Simulation summary

1. La2Rh4PtSb3 (space group P-4m2, #115): r²SCAN bare intraband plasma frequency ħω_p 3.26 eV, minimum unscreened plasma energy over polarizations 2.29 eV, first (lowest) plasmon energy 14.21 eV, −Re(ε)/Im(ε) at a wavelength of 633 nm 0.07, opaque-surface solar absorptance α_sol 45 %, T_vis of a 10 nm film 31 %
2. Sr2Ir2Ga2B (space group C2/m): r²SCAN imaginary part of the dielectric constant due to interband transitions at 0.5 eV 41, imaginary part of the dielectric constant due to interband transitions at 0.75 eV 20, imaginary part of the dielectric constant due to interband transitions at 1 eV 15, imaginary part of the dielectric constant due to interband transitions at 1.25 eV 16, imaginary part of the dielectric constant due to interband transitions at 1.5 eV 15, imaginary part of the dielectric constant due to interband transitions at 2 eV 12